ordered Mg0.25Zn0.75S (P-43m), biaxially strained by -1.5% in the (001) plane
functional: DFT-r2SCAN
strain energy per atom: 2.640 meV/atom
mean in-plane stress (negative in compression): -1.326 GPa

ordered In0.25Ga0.75N (Amm2), biaxially strained by -2% in the (001) plane
functional: DFT-PBEsol
strain energy per atom: 7.467 meV/atom
mean in-plane stress (negative in compression): -4.625 GPa